- tetragonal CsCo₂S₂ (#139): MVS DOS within ~0.2 eV of EF 0.588 states/eV per atom, spin polarization around the Fermi energy -99.98 %, maximum atom-resolved spin moment 2.262 μ_B
- La3Ga3Ge (Imm2), (010) surface, 11.1 Å film: DFT-HSE06 DOS within ~0.2 eV of EF 0.550 states/eV per atom
- orthorhombic NbVN₂ (100) surface (#44), 7.1 Å slab: DFT-r2SCAN DOS within ~0.2 eV of EF 0.171 states/eV per atom, spin polarization around the Fermi energy 65.13 %, maximum atom-resolved spin moment 1.599 μ_B
- tetragonal Ti₂CrAg (110) surface (#123), 6.4 Å slab: DFT-PBEsol DOS within ~0.2 eV of EF 1.268 states/eV per atom
- SrLaAgIn, (110)-oriented film, around 8 angstroms thick, outermost indium swapped out for zinc: DFT-r2SCAN DOS within ~0.2 eV of EF 0.835 states/eV per atom
- rhombohedral La₄ZnAl₂ (#166): mBEEF DOS within ~0.2 eV of EF 0.999 states/eV per atom
- HfNb2Ga2 (P4/mbm), (100) surface, 17.5 Å film: DFT-HSE06 DOS within ~0.2 eV of EF 0.621 states/eV per atom
- monoclinic La₂Cu₂O₅ (100) surface (#12), 6.1 Å slab: OFR2 DOS within ~0.2 eV of EF 0.279 states/eV per atom
- Y3Ni2Si2 (Immm), (100) surface, 8.0 Å film: DFT-HSE06 DOS within ~0.2 eV of EF 0.561 states/eV per atom
- PdNb2Te6 (C2/m): HSE06+D3(BJ) DOS within ~0.2 eV of EF 0.226 states/eV per atom
- L21 TiRu₂Si (110) surface, 6.3 Å slab: r²SCAN+SOC DOS within ~0.2 eV of EF 0.572 states/eV per atom
- Mg3Ni2In2 (R-3m), (10-11) surface, 11.5 Å film: DFT-r2SCAN DOS within ~0.2 eV of EF 0.445 states/eV per atom
- hexagonal Pd₃Ni₃Ge₂Si (#189): DFT-r2SCAN DOS within ~0.2 eV of EF 0.268 states/eV per atom
- orthorhombic RuNi₄ (010) surface (#71), 3.5 Å slab: BEEF-vdW DOS within ~0.2 eV of EF 1.692 states/eV per atom, spin polarization around the Fermi energy -38.86 %, maximum atom-resolved spin moment 0.608 μ_B
- Mg₂LaZn₂Sn₂, (112̄0)-oriented film, film thickness ~9 Å, plane indexed on the ordered lattice, Li replacing the outermost Mg atoms: DFT-HSE06 DOS within ~0.2 eV of EF 0.221 states/eV per atom
- monoclinic Sr₄RhAg₂ (110) surface (#12), 13.2 Å slab: SOGGA DOS within ~0.2 eV of EF 0.690 states/eV per atom